crystal & space group & method & remark & result \\
\hline
Na$_{2}$PbSb$_{2}$ & Ibam, No. 72 & GGA-PBEsol & without LO-TO splitting & highest Γ-point phonon frequency 199 1/cm \\
ZrInZn2 & I-4m2 & HSE & without LO-TO splitting & highest Γ-point phonon frequency 185 1/cm \\
CaPt$_{3}$B & P$\bar{6}$m2, No. 187 & GGA-PBEsol & - & D(E) averaged from about 0.2 eV below to about 0.2 eV above E$_{F}$ 0.147 states/eV per atom; Voigt–Reuss–Hill shear modulus 64.45 GPa; Hill Young's modulus E$_{H}$ 173.2 GPa; c$_{11}$ 374.4 GPa; c$_{12}$ 139.5 GPa; c$_{13}$ 92.84 GPa \\
ordered Na$_{0.5}$Li$_{0.5}$SnF$_{3}$ & R3, No. 146 & LDA & - & hole effective mass (harmonic mean over directions) 2.655 mₑ \\